First-principles data

Rb₂ZrAs₂ (space group Ibam, No. 72) / r2SCAN+rVV10 / volume 36.3 Å³ per atom
BaRhH₃ (space group Pm3̄m, No. 221) / DFT (PBEsol) / volume 11.5 Å³ per atom